Simulation summary

compound; symmetry; system; theory; remark; result
ScBiSb2Se6; -; Sc-site Cd (CdSc) in a sheet, substituted fraction x = 1/4; r2SCAN; -; "length of lattice vector a 4.040 Å; lattice parameter b 7.057 Å; distance between the outermost atomic planes 7.030 Å; ⟨d_NN⟩ (dopant site, 6-fold coordination) 3.128 Å; ΔA_atom/A_atom -0.014 %"
B5P3As2; Imm2; P-site S (SP) (site 2 of 2), substituted fraction x = 1/9; WC; doubtful: it includes the strain energy of another functional's geometry; energy of substitution 1.46 eV
HfTiN2; C2/m; (010)-oriented surface, 6.1 Å thick; LDA; -; surface energy γ 3.27 J/m^2
Cs2MgZnF6; Fm-3m; Zn-site Li (LiZn), substituted fraction x = 1/4; r2SCAN; -; "total spin magnetic moment of the cell 1 μB; highest spin moment of any atom 0.061 μB"